Relaxed structures from a DFT study of these cases:
- an O vacancy with added 2 H near the interface of HfO2 on Ge(001)
- an O vacancy near the interface of HfO2 on Ge(001)

They can include metastable forms and reference structures, such as a clean host or a free molecule. Learned potentials proposed many of the starting structures, and made any amorphous part.

A periodic cell (Ge88H6Hf37O85, charge +2), relaxed in r2SCAN:
216
Lattice="11.3521 0 0 0 11.3521 0 -0.0988 -0.4446 27.7928" pbc="T T T"
Ge 0.326 2.45 0.475
Ge 8.167 5.51 0.519
Ge 5.887 7.932 0.507
Ge 11.121 8.739 0.477
Ge 2.633 0.093 0.588
Ge 5.125 3.22 0.634
Ge 3.304 4.97 0.62
Ge 8.815 11.245 0.702
Ge 9.833 7.006 1.685
Ge 7.089 9.774 1.72
Ge 4.204 1.38 1.92
Ge 1.458 4.092 1.927
Ge 4.194 6.883 1.907
Ge 6.94 4.082 2.02
Ge 1.314 9.915 1.964
Ge 10.095 1.384 2.074
Ge 11.301 5.603 3.158
Ge 2.795 8.422 3.244
Ge 8.496 8.406 3.245
Ge 5.669 11.225 3.184
Ge 8.503 2.748 3.346
Ge 2.782 2.678 3.433
Ge 5.644 5.598 3.43
Ge 0.028 11.261 3.516
Ge 1.374 6.984 4.646
Ge 7.082 1.262 4.68
Ge 9.926 4.225 4.705
Ge 4.252 9.842 4.671
Ge 9.882 9.802 4.747
Ge 4.219 4.141 4.776
Ge 7.09 7.046 4.752
Ge 1.43 1.321 4.903
Ge 5.685 2.715 6.114
Ge 2.797 5.598 6.107
Ge 8.517 5.631 6.15
Ge -0.013 8.39 6.111
Ge 5.663 8.459 6.142
Ge 8.489 11.249 6.133
Ge 11.325 2.799 6.18
Ge 2.885 11.231 6.202
Ge 7.088 4.169 7.525
Ge 4.215 7.017 7.524
Ge 1.409 9.797 7.543
Ge 4.304 1.335 7.59
Ge 9.893 1.342 7.553
Ge 1.424 4.211 7.573
Ge 9.941 7.026 7.588
Ge 7.1 9.864 7.568
Ge -0.007 -0.1 8.924
Ge 5.644 5.595 8.924
Ge 5.73 -0.071 8.992
Ge 2.868 2.789 8.964
Ge 8.508 2.794 8.969
Ge 0.019 5.62 8.986
Ge 2.81 8.397 8.982
Ge 8.539 8.481 8.992
Ge 1.421 1.331 10.293
Ge 7.071 7.035 10.312
Ge 4.272 9.838 10.316
Ge 7.124 1.376 10.407
Ge 4.252 4.23 10.43
Ge 9.976 4.191 10.373
Ge 1.39 7.021 10.459
Ge 9.967 9.893 10.455
Ge 2.876 -0.063 11.663
Ge 0.042 2.717 11.746
Ge 8.555 5.694 11.697
Ge 5.646 8.417 11.749
Ge 5.689 2.784 11.808
Ge 8.602 0.049 11.852
Ge 2.764 5.58 11.891
Ge 0.031 8.474 11.92
Ge 7.314 4.122 13.088
Ge 7.071 9.953 13.062
Ge 4.16 1.393 13.15
Ge 4.197 7.037 13.246
Ge 1.554 9.947 13.21
Ge 1.366 4.092 13.285
Ge 9.938 7.011 13.299
Ge 10.089 1.373 13.354
Ge 5.95 5.709 14.243
Ge 5.524 -0.126 14.432
Ge 9.152 3.311 14.549
Ge 10.865 5.1 14.478
Ge 8.26 8.412 14.5
Ge 0.545 0.275 14.657
Ge 2.413 2.288 14.65
O 6.806 7.296 14.7
Ge 3.195 8.83 14.652
O 4.377 10.102 15.302
H 6.296 0.561 15.581
H 11.274 5.392 15.906
O 5.897 5.27 15.987
O 11.263 10.88 16.138
O 3.261 2.705 16.192
O 8.666 3.088 16.262
O 2.95 5.701 16.341
O 2.558 8.572 16.269
O 8.085 8.846 16.25
H 5.164 2.729 16.426
O 8.474 5.995 16.66
Hf 6.591 7.205 16.81
H 0.115 0.795 17.02
O -0.054 8.011 17.048
O 5.672 2.995 17.221
O 4.992 8.16 17.235
Hf 7.492 4.303 17.348
Hf 1.809 7.003 17.417
O 8.103 0.545 17.48
O 4.385 0.676 17.525
Hf 3.862 4.558 17.589
Hf 4.079 9.919 17.63
O 2.139 10.838 17.597
O 0.277 1.55 17.671
Hf 2.509 1.452 17.897
O 0.246 5.725 17.87
Hf 0.363 9.806 17.943
Hf 6.3 1.142 18.139
Hf 8.199 9.877 18.113
Hf 9.82 6.826 18.185
O 6.184 10.379 18.182
O 2.172 3.479 18.263
O 5.784 5.63 18.335
Hf 9.643 1.615 18.518
O 7.66 7.762 18.506
O 10.009 10.933 18.538
O 7.821 2.72 18.851
O 8.271 5.287 18.933
O 2.873 5.848 18.878
O 1.88 8.467 18.867
O 10.344 3.493 19.006
O 9.956 8.688 19.068
Hf 0.749 4.393 19.325
O 4.056 9.961 19.644
O 2.755 1.192 19.873
O 4.27 3.738 19.911
Hf 6.74 6.489 19.898
O 5.778 0.971 20.021
O 0.637 10.487 20.018
O 10.268 6.108 20.067
O 7.922 10.306 20.117
Hf 9.031 4.16 20.487
O 5.998 8.215 20.523
O 10.089 1.29 20.584
Hf 9.873 10.125 20.715
O 1.088 2.926 20.783
Hf 3.398 5.441 20.844
Hf 2.474 9.159 20.754
Hf 5.884 10.281 20.776
Hf 4.39 2.079 21.014
O 1.283 5.494 20.98
Hf 0.997 0.931 21.178
O 7.818 5.556 21.323
O 3.349 7.392 21.29
O 5.341 5.796 21.465
O 10.445 4.347 21.888
Hf 10.904 6.677 21.927
O 9.487 8.46 21.853
O 8.056 3.101 21.984
O 0.831 8.31 21.962
O 4.176 9.583 22.075
O 1.989 10.76 22.134
O 5.336 0.386 22.389
Hf 5.123 7.791 22.418
O 10.817 10.981 22.353
O 8.143 0.293 22.523
O 3.021 1.717 22.451
O 2.991 4.394 22.534
O 5.269 3.13 22.625
Hf 0.946 3.952 22.591
Hf 9.45 1.696 22.729
Hf 6.722 4.54 22.735
O 6.702 9.312 22.689
O 0.318 1.922 23.102
O 6.729 6.774 23.344
Hf 3.594 -0.145 23.431
O 9.505 6.423 23.389
O 0.711 5.818 23.502
Hf 0.604 9.684 23.472
Hf 8.352 8.182 23.623
Hf 6.726 -0.173 23.92
Hf 3.728 3.259 24.04
O 4.556 7.478 24.322
O 2.463 9.667 24.274
O 9.517 3.366 24.389
O 10.337 8.907 24.445
O 1.657 3.622 24.594
O 7.285 4.661 24.629
O 9.62 0.91 24.668
O 4.949 10.445 24.748
O 2.939 1.373 24.907
O 7 1.565 24.945
O 4.74 4.743 24.856
O 8.018 9.876 24.875
O 0.395 -0.316 25.112
Hf 0.93 1.639 25.142
Hf 9.265 5.361 25.077
Hf 6.041 6.315 25.287
Hf 1.383 5.684 25.46
O 8.075 7.03 25.454
Hf 9.79 10.483 25.618
Hf 3.628 8.789 25.656
Hf 8.599 2.271 25.827
O 2.171 7.434 25.836
O 10.929 5.681 26.136
O 10.96 2.319 26.621
O 5.24 7.81 26.66
O 2.514 4.728 26.838
O 8.593 4.111 26.903
O 8.635 0.44 27.005
H 5.492 2.383 27.015
H 0.363 7.933 26.969
O 3.29 9.968 27.223
O 1.481 0.891 27.531
O 6.693 6.034 27.583
O 9.906 9.653 27.602

A periodic cell (Ge88H6Hf37O85, charge +2), relaxed in r2SCAN:
216
Lattice="11.3521 0 0 0 11.3521 0 -0.0988 -0.4446 27.7928" pbc="T T T"
Ge 0.313 2.451 0.481
Ge 8.153 5.51 0.527
Ge 5.879 7.935 0.518
Ge 11.11 8.729 0.465
Ge 2.621 0.089 0.59
Ge 5.108 3.211 0.624
Ge 3.292 4.961 0.626
Ge 8.806 11.238 0.705
Ge 9.82 7.002 1.677
Ge 7.076 9.773 1.718
Ge 4.187 1.377 1.915
Ge 1.444 4.087 1.93
Ge 4.178 6.879 1.9
Ge 6.92 4.073 2.011
Ge 1.299 9.903 1.954
Ge 10.079 1.38 2.074
Ge 11.278 5.593 3.148
Ge 2.772 8.41 3.233
Ge 8.479 8.397 3.233
Ge 5.646 11.217 3.172
Ge 8.479 2.737 3.337
Ge 2.759 2.663 3.425
Ge 5.62 5.586 3.419
Ge 0.007 11.247 3.502
Ge 1.349 6.973 4.63
Ge 7.054 1.252 4.664
Ge 9.9 4.216 4.688
Ge 7.068 7.036 4.733
Ge 4.227 9.832 4.652
Ge 9.859 9.792 4.731
Ge 4.192 4.127 4.757
Ge 1.404 1.305 4.887
Ge 5.652 2.701 6.093
Ge 2.765 5.576 6.083
Ge 8.489 5.62 6.129
Ge 5.635 8.446 6.117
Ge 11.31 8.377 6.088
Ge 8.457 11.234 6.109
Ge 11.295 2.783 6.154
Ge 2.855 11.215 6.18
Ge 9.857 1.329 7.519
Ge 1.388 4.192 7.548
Ge 7.051 4.16 7.492
Ge 4.186 6.995 7.484
Ge 1.378 9.78 7.517
Ge 7.067 9.851 7.542
Ge 4.266 1.321 7.564
Ge 9.912 7.016 7.563
Ge 11.302 -0.118 8.884
Ge 2.83 2.772 8.94
Ge 8.466 2.781 8.924
Ge 5.614 5.587 8.892
Ge 2.775 8.36 8.935
Ge 5.685 -0.09 8.959
Ge -0.017 5.603 8.956
Ge 8.501 8.464 8.963
Ge 1.372 1.309 10.251
Ge 9.911 4.19 10.326
Ge 7.038 7.019 10.289
Ge 4.242 9.783 10.262
Ge 7.074 1.372 10.354
Ge 4.214 4.227 10.391
Ge 1.363 6.994 10.425
Ge 9.928 9.875 10.417
Ge 2.816 -0.141 11.579
Ge -0.027 2.716 11.674
Ge 8.503 5.679 11.687
Ge 5.611 8.389 11.729
Ge 8.533 0.031 11.784
Ge 5.656 2.791 11.757
Ge 2.751 5.579 11.871
Ge -0.015 8.431 11.869
Ge 4.125 1.33 13
Ge 7.033 9.938 13.025
Ge 7.242 4.131 13.088
Ge 1.289 4.105 13.209
Ge 1.514 9.868 13.162
Ge 9.973 1.392 13.262
Ge 4.182 7.026 13.258
Ge 9.9 7.002 13.281
Ge 2.236 2.132 14.33
Ge 5.931 5.727 14.309
Ge 5.481 -0.126 14.37
Ge 0.463 0.285 14.429
Ge 9.089 3.326 14.522
Ge 10.823 5.094 14.475
Ge 8.251 8.439 14.488
O 6.817 7.311 14.706
Ge 3.174 8.818 14.655
O 4.316 10.143 15.261
H 6.225 0.612 15.503
H 11.278 5.368 15.895
H 3.886 1.806 16.001
O 3.033 2.281 15.991
O 5.948 5.323 16.052
O -0.038 11.046 16.084
O 8.626 3.119 16.225
O 8.108 8.919 16.226
O 2.575 8.508 16.259
O 3.099 5.648 16.447
H 0.065 0.506 16.698
O 8.53 6.051 16.683
Hf 6.682 7.241 16.837
O -0.005 8.017 17.06
O 5.084 8.252 17.179
Hf 7.515 4.297 17.406
O 8.138 0.638 17.532
O 4.398 0.761 17.509
O 5.712 3.161 17.469
Hf 1.909 6.957 17.451
Hf 4.187 9.989 17.631
O 2.201 10.752 17.616
O 0.366 1.489 17.833
Hf 4.125 4.613 17.757
O 0.334 5.715 17.895
Hf 2.417 1.388 18.026
Hf 0.433 9.746 18.038
Hf 6.32 1.315 18.146
Hf 8.199 9.961 18.108
O 2.392 3.453 18.199
Hf 9.896 6.832 18.212
O 6.216 10.477 18.19
O 5.847 5.787 18.406
O 7.745 7.845 18.524
O 10.05 10.896 18.506
Hf 9.775 1.612 18.564
O 7.977 2.791 18.915
O 8.321 5.348 18.947
O 1.881 8.419 18.935
O 10.463 3.529 19.022
O 2.946 5.867 18.964
O 10.093 8.658 19.156
Hf 0.925 4.338 19.284
O 4.095 9.967 19.641
O 5.803 1.042 20.029
O 2.79 1.15 19.97
O 4.308 3.805 20.014
Hf 6.846 6.59 19.953
O 10.302 6.114 20.099
O 7.972 10.322 20.13
O 0.681 10.48 20.053
Hf 9.103 4.194 20.457
O 6.038 8.29 20.542
O 10.163 1.29 20.611
Hf 9.908 10.07 20.732
O 1.16 2.919 20.789
Hf 2.513 9.193 20.781
Hf 5.919 10.35 20.784
Hf 3.443 5.499 20.935
O 1.323 5.463 20.976
Hf 4.43 2.116 21.084
Hf 0.985 0.929 21.215
O 7.903 5.603 21.346
O 3.378 7.446 21.37
O 5.413 5.868 21.487
O 10.479 4.33 21.932
Hf 10.93 6.67 21.947
O 9.481 8.443 21.883
O 8.089 3.138 21.963
O 0.838 8.323 21.974
O 4.215 9.649 22.08
O 2.004 10.786 22.176
O 5.356 0.441 22.409
Hf 5.174 7.857 22.445
O 10.824 10.954 22.375
O 8.132 0.368 22.539
O 3.065 1.769 22.526
Hf 0.988 3.954 22.591
O 3.033 4.452 22.614
Hf 9.461 1.749 22.743
O 5.304 3.187 22.684
Hf 6.784 4.576 22.718
O 6.735 9.362 22.711
O 0.335 1.924 23.114
O 9.541 6.432 23.43
O 6.765 6.822 23.375
Hf 3.615 -0.112 23.463
O 0.754 5.829 23.503
Hf 0.624 9.683 23.495
Hf 8.382 8.192 23.665
Hf 6.751 -0.144 23.942
Hf 3.757 3.288 24.104
O 4.573 7.49 24.33
O 2.488 9.681 24.291
O 9.496 3.369 24.399
O 10.359 8.914 24.478
O 1.663 3.625 24.611
O 7.28 4.688 24.626
O 9.614 0.921 24.675
O 4.97 10.464 24.762
O 8.038 9.895 24.896
O 2.958 1.39 24.966
O 6.982 1.583 24.999
O 4.724 4.766 24.984
O 0.409 -0.299 25.123
Hf 9.269 5.368 25.102
Hf 0.953 1.653 25.162
Hf 6.046 6.326 25.305
Hf 1.395 5.689 25.463
O 8.098 7.033 25.498
Hf 9.81 10.503 25.629
Hf 3.639 8.794 25.667
Hf 8.599 2.272 25.846
O 2.19 7.436 25.857
O 10.943 5.681 26.142
O 10.957 2.327 26.629
O 5.257 7.831 26.67
O 8.587 4.114 26.915
O 2.475 4.708 26.86
O 8.643 0.445 27.02
H 5.471 2.368 27.007
H 0.347 7.929 26.954
O 3.295 9.97 27.235
O 1.466 0.889 27.543
O 6.68 6.035 27.599
O 9.901 9.652 27.611

A periodic cell (Ge88H6Hf37O85, charge +2), relaxed in r2SCAN:
216
Lattice="11.3521 0 0 0 11.3521 0 -0.0988 -0.4446 27.7928" pbc="T T T"
Ge 0.332 2.455 0.473
Ge 8.174 5.51 0.521
Ge 5.895 7.933 0.509
Ge 11.126 8.744 0.47
Ge 2.64 0.096 0.584
Ge 5.133 3.226 0.633
Ge 3.312 4.973 0.621
Ge 8.815 11.252 0.706
Ge 9.84 7.011 1.679
Ge 7.092 9.778 1.718
Ge 4.21 1.386 1.915
Ge 1.463 4.098 1.924
Ge 4.199 6.889 1.906
Ge 6.946 4.087 2.021
Ge 1.319 9.92 1.958
Ge 10.1 1.392 2.071
Ge 11.307 5.61 3.152
Ge 2.8 8.431 3.239
Ge 8.503 8.412 3.239
Ge 5.673 11.231 3.18
Ge 8.51 2.755 3.344
Ge 2.788 2.684 3.428
Ge 5.649 5.605 3.427
Ge 0.033 11.268 3.508
Ge 1.379 6.993 4.638
Ge 7.087 1.27 4.673
Ge 9.931 4.235 4.698
Ge 7.096 7.055 4.745
Ge 9.887 9.812 4.739
Ge 4.255 9.851 4.664
Ge 4.223 4.149 4.769
Ge 1.433 1.329 4.896
Ge 8.494 -0.093 6.125
Ge 5.69 2.725 6.105
Ge 2.802 5.608 6.099
Ge 8.522 5.642 6.142
Ge -0.007 8.403 6.1
Ge 5.668 8.469 6.133
Ge -0.021 2.809 6.17
Ge 2.89 11.241 6.193
Ge 9.898 1.354 7.542
Ge 7.091 4.181 7.514
Ge 4.22 7.029 7.514
Ge 1.414 9.809 7.535
Ge 4.308 1.346 7.579
Ge 1.429 4.223 7.563
Ge 9.946 7.042 7.573
Ge 7.103 9.876 7.557
Ge -0.002 -0.086 8.914
Ge 5.65 5.609 8.914
Ge 5.732 -0.06 8.98
Ge 2.873 2.8 8.952
Ge 8.512 2.807 8.955
Ge 0.027 5.641 8.968
Ge 2.817 8.41 8.972
Ge 8.543 8.494 8.977
Ge 1.429 1.344 10.282
Ge 9.977 4.218 10.346
Ge 7.075 7.053 10.299
Ge 4.278 9.85 10.308
Ge 7.125 1.389 10.389
Ge 4.254 4.245 10.415
Ge 1.396 7.037 10.449
Ge 9.968 9.905 10.44
Ge 2.88 -0.056 11.657
Ge 0.046 2.752 11.709
Ge 8.56 5.716 11.679
Ge 5.654 8.433 11.743
Ge 8.597 0.057 11.832
Ge 5.693 2.799 11.787
Ge 2.774 5.6 11.88
Ge 0.03 8.486 11.907
Ge 4.173 1.405 13.133
Ge 7.314 4.143 13.059
Ge 7.076 9.968 13.064
Ge 4.208 7.052 13.241
Ge 1.558 9.944 13.207
Ge 10.08 1.414 13.298
Ge 1.361 4.12 13.263
Ge 9.939 7.028 13.29
Ge 5.962 5.722 14.238
Ge 5.524 -0.113 14.431
Ge 0.589 0.376 14.541
Ge 9.144 3.336 14.519
Ge 10.865 5.118 14.471
Ge 8.269 8.428 14.502
Ge 2.418 2.315 14.608
O 6.824 7.304 14.695
Ge 3.2 8.831 14.66
O 4.364 10.124 15.292
H 6.294 0.564 15.587
H 11.282 5.402 15.899
O 5.921 5.274 15.975
O 11.269 11.031 16.101
O 3.183 2.649 16.191
O 8.639 3.093 16.214
O 2.574 8.545 16.271
O 8.102 8.855 16.253
H 5.165 2.722 16.43
O 2.96 5.678 16.359
H 0.005 0.496 16.735
O 8.498 5.996 16.667
Hf 6.611 7.202 16.808
O -0.044 8.039 17.064
O 5.653 3.009 17.228
O 5.034 8.197 17.205
Hf 7.505 4.298 17.351
Hf 1.826 6.991 17.426
O 8.127 0.538 17.504
O 4.387 0.685 17.546
Hf 3.878 4.557 17.628
Hf 4.11 9.953 17.635
O 2.153 10.792 17.593
O 0.305 1.483 17.784
Hf 2.421 1.45 17.902
O 0.263 5.727 17.876
Hf 0.407 9.781 18.03
Hf 8.205 9.869 18.133
Hf 6.315 1.157 18.152
Hf 9.831 6.818 18.203
O 6.197 10.391 18.224
O 2.196 3.5 18.292
O 5.798 5.634 18.328
Hf 9.727 1.58 18.515
O 7.668 7.762 18.51
O 10.025 10.879 18.54
O 7.828 2.732 18.83
O 8.279 5.295 18.938
O 2.921 5.882 18.89
O 1.855 8.434 18.912
O 10.335 3.495 19.011
O 9.972 8.65 19.126
Hf 0.736 4.379 19.339
O 4.05 9.945 19.649
O 2.743 1.181 19.88
O 4.283 3.743 19.923
Hf 6.745 6.486 19.903
O 5.788 0.978 20.032
O 10.282 6.075 20.075
O 7.931 10.289 20.138
O 0.648 10.453 20.052
Hf 9.023 4.145 20.484
O 5.998 8.21 20.525
O 10.121 1.263 20.59
Hf 9.87 10.098 20.744
O 1.096 2.922 20.796
Hf 2.481 9.147 20.784
Hf 5.884 10.277 20.771
Hf 3.401 5.44 20.859
Hf 4.386 2.074 21.012
O 1.287 5.486 20.985
Hf 0.999 0.927 21.18
O 7.82 5.547 21.328
O 3.349 7.384 21.329
O 5.348 5.794 21.471
O 10.444 4.319 21.891
Hf 10.905 6.664 21.935
O 9.485 8.439 21.876
O 8.055 3.085 21.986
O 0.83 8.297 21.983
O 4.186 9.579 22.082
O 1.991 10.755 22.149
O 5.341 0.379 22.392
Hf 5.135 7.785 22.428
O 10.817 10.962 22.375
O 8.155 0.282 22.526
O 3.028 1.711 22.46
O 2.991 4.388 22.545
O 5.27 3.125 22.626
Hf 0.946 3.941 22.6
Hf 9.459 1.69 22.733
Hf 6.727 4.528 22.74
O 6.71 9.3 22.697
O 0.325 1.91 23.11
Hf 3.6 -0.149 23.437
O 9.507 6.408 23.399
O 6.735 6.761 23.356
O 0.709 5.806 23.508
Hf 0.607 9.674 23.49
Hf 8.355 8.169 23.642
Hf 6.731 -0.182 23.918
Hf 3.733 3.249 24.044
O 4.562 7.469 24.33
O 2.471 9.664 24.284
O 9.522 3.359 24.392
O 10.339 8.898 24.463
O 1.661 3.613 24.604
O 7.291 4.647 24.636
O 9.62 0.907 24.672
O 4.955 10.437 24.753
O 2.947 1.367 24.915
O 6.997 1.559 24.942
O 4.746 4.733 24.865
O 8.019 9.87 24.885
O 0.397 -0.323 25.127
Hf 9.272 5.35 25.086
Hf 0.938 1.631 25.15
Hf 6.044 6.302 25.295
Hf 1.387 5.68 25.464
O 8.08 7.017 25.467
Hf 9.789 10.481 25.624
Hf 3.636 8.784 25.66
Hf 8.592 2.268 25.825
O 2.174 7.43 25.839
O 10.936 5.675 26.147
O 10.964 2.32 26.621
O 5.248 7.806 26.663
O 2.523 4.728 26.84
O 8.598 4.105 26.91
O 8.632 0.444 27.009
H 5.5 2.391 27.014
H 0.364 7.946 26.957
O 3.299 9.965 27.228
O 1.49 0.898 27.53
O 6.695 6.03 27.59
O 9.906 9.658 27.609

A periodic cell (Ge88H6Hf37O85, charge +2), relaxed in r2SCAN:
216
Lattice="11.3521 0 0 0 11.3521 0 -0.0988 -0.4446 27.7928" pbc="T T T"
Ge 0.277 2.455 0.497
Ge 5.798 7.962 0.54
Ge 11.07 8.75 0.466
Ge 2.603 0.093 0.609
Ge 5.067 3.237 0.63
Ge 3.243 5.002 0.617
Ge 8.08 5.539 0.582
Ge 8.756 11.258 0.741
Ge 9.785 7.018 1.692
Ge 7.038 9.774 1.737
Ge 4.171 1.387 1.924
Ge 1.418 4.092 1.933
Ge 4.141 6.875 1.945
Ge 6.872 4.073 2.049
Ge 1.278 9.898 1.963
Ge 10.054 1.382 2.1
Ge 11.255 5.597 3.152
Ge 5.625 11.224 3.188
Ge 2.738 8.408 3.26
Ge 8.449 8.402 3.252
Ge 2.745 2.676 3.431
Ge 8.453 2.737 3.357
Ge 5.587 5.585 3.459
Ge -0.013 11.24 3.518
Ge 7.039 1.242 4.685
Ge 9.887 4.213 4.698
Ge 1.324 6.962 4.651
Ge 4.212 9.827 4.662
Ge 4.173 4.117 4.795
Ge 7.056 7.028 4.753
Ge 9.839 9.781 4.755
Ge 1.399 1.304 4.887
Ge 5.647 2.686 6.12
Ge 2.744 5.568 6.111
Ge 8.48 5.608 6.144
Ge 5.621 8.436 6.127
Ge 11.292 8.359 6.112
Ge 8.439 11.222 6.134
Ge 11.288 2.773 6.159
Ge 2.848 11.213 6.184
Ge 9.862 1.31 7.524
Ge 7.065 4.135 7.513
Ge 4.185 6.982 7.5
Ge 1.376 9.773 7.514
Ge 4.264 1.298 7.584
Ge 1.377 4.173 7.571
Ge 9.906 6.982 7.589
Ge 7.052 9.825 7.566
Ge 11.304 -0.139 8.889
Ge 8.499 2.758 8.946
Ge 5.617 5.557 8.896
Ge 2.774 8.364 8.934
Ge 5.671 -0.122 8.991
Ge 2.83 2.75 8.952
Ge -0.032 5.561 8.996
Ge 8.497 8.433 8.976
Ge 1.372 1.284 10.263
Ge 7.104 1.335 10.346
Ge 7.053 6.969 10.293
Ge 4.216 9.764 10.31
Ge 9.942 4.123 10.408
Ge 4.231 4.189 10.394
Ge 1.369 6.991 10.407
Ge 9.947 9.838 10.418
Ge 2.78 -0.139 11.629
Ge 5.691 2.74 11.74
Ge 8.505 5.621 11.714
Ge 5.616 8.338 11.712
Ge 8.561 -0.02 11.783
Ge 0.051 2.648 11.781
Ge 2.761 5.578 11.825
Ge -0.015 8.393 11.883
Ge 4.176 1.286 12.988
Ge 7.056 9.869 12.987
Ge 7.244 4.063 13.105
Ge 1.352 4.153 13.236
Ge 4.199 6.967 13.226
Ge 1.521 9.83 13.22
Ge 9.962 1.351 13.341
Ge 9.916 6.937 13.292
Ge 5.539 -0.18 14.328
Ge 5.888 5.621 14.3
Ge 8.222 8.329 14.436
Ge 2.744 2.563 14.451
Ge 10.84 5.049 14.524
Ge 0.037 -0.199 14.646
Ge 9.087 3.291 14.571
Ge 3.203 8.727 14.623
O 6.838 7.163 14.675
H 1.786 1.572 15.229
O 4.407 10.027 15.181
H 6.296 0.582 15.429
O 4.055 3.054 15.625
H 4.476 2.245 15.982
O 5.916 5.249 16.041
H 11.292 5.279 15.956
O 3.125 5.513 16.195
O 2.647 8.426 16.24
O 8.07 8.793 16.154
O 8.661 3.013 16.251
O 11.083 10.68 16.25
O 8.598 5.938 16.705
Hf 6.744 7.108 16.831
O 0.22 7.697 16.922
O 5.104 8.062 17.175
O 2.31 10.727 17.304
O 4.462 0.798 17.402
O 5.926 3.038 17.431
Hf 2.041 6.708 17.376
Hf 7.655 4.217 17.539
Hf 4.27 4.455 17.45
Hf 4.284 9.859 17.451
O 8.429 0.473 17.676
O 6.26 10.447 17.674
Hf 0.685 9.506 17.824
O 2.56 3.187 17.88
O 0.479 5.503 17.985
Hf 8.257 9.808 18.02
Hf 6.434 1.181 18.077
Hf 10.052 6.81 18.129
Hf 2.614 1.163 18.189
O 6.075 5.613 18.367
O 10.062 8.966 18.352
O 7.77 7.77 18.523
O 0.549 1.499 18.625
O 3.277 5.737 18.721
Hf 9.78 1.579 18.795
O 2.043 8.226 18.815
O 10.394 3.563 18.918
O 7.981 2.685 18.996
Hf 0.999 3.846 19.098
O 8.517 5.297 19.057
O 4.145 9.887 19.492
O 1.13 10.359 19.686
O 10.116 -0.142 19.778
O 5.83 0.905 19.926
O 4.397 3.676 19.921
Hf 6.946 6.521 19.965
O 10.428 6.766 20.05
O 7.646 10.198 19.958
O 3.018 1.059 20.062
Hf 9.136 4.047 20.57
O 1.481 5.128 20.632
O 6.028 8.197 20.574
Hf 3.5 5.383 20.726
Hf 2.48 9.114 20.684
Hf 0.663 0.693 20.785
Hf 5.728 10.275 20.764
O 9.965 2.012 20.889
O 1.155 2.691 20.853
Hf 4.558 2.084 21.078
O 3.363 7.323 21.28
Hf 9.107 10.361 21.325
O 7.99 5.592 21.405
O 5.459 5.803 21.447
O 10.565 4.622 21.819
Hf 10.827 6.802 21.984
O 0.843 8.401 21.987
O 9.371 8.506 22.016
O 4.111 9.583 22.035
O 1.89 10.896 22.064
O 8.065 3.197 22.152
O 10.758 -0.182 22.315
O 5.36 0.372 22.354
Hf 5.092 7.753 22.384
O 8.153 0.331 22.483
Hf 1.064 3.978 22.469
O 3.092 4.44 22.514
O 3.232 1.827 22.58
O 5.385 3.205 22.687
O 6.754 9.377 22.705
Hf 6.773 4.647 22.782
Hf 9.496 1.918 22.913
O 0.193 2.174 23.325
Hf 3.529 -0.055 23.37
O 0.844 5.902 23.36
O 6.699 6.817 23.417
Hf 0.583 9.837 23.417
O 9.507 6.469 23.545
Hf 8.29 8.173 23.806
Hf 6.665 -0.174 23.971
Hf 3.779 3.29 24.049
O 4.536 7.563 24.323
O 2.395 9.806 24.277
O 9.386 3.398 24.501
O 10.318 9.036 24.453
O 1.757 3.726 24.573
O 9.371 0.919 24.72
O 7.218 4.721 24.73
O 4.905 10.498 24.706
O 2.944 1.414 24.96
O 6.819 1.596 24.991
O 4.674 4.83 24.968
O 7.956 9.91 24.971
O 0.305 -0.147 25.076
Hf 0.972 1.782 25.18
Hf 9.211 5.386 25.198
Hf 5.949 6.344 25.349
Hf 1.412 5.749 25.355
O 8.035 7.064 25.589
Hf 3.576 8.862 25.62
Hf 9.777 10.556 25.658
O 2.125 7.527 25.785
Hf 8.404 2.288 25.894
O 10.969 5.691 26.067
O 10.943 2.364 26.655
O 5.146 7.848 26.7
O 2.442 4.861 26.873
H 0.282 7.941 26.942
H 5.468 2.389 27.025
O 8.54 4.128 26.993
O 8.543 0.496 27.083
O 3.275 10.004 27.23
O 1.438 0.889 27.592
O 6.6 6.052 27.643
O 9.868 9.697 27.632
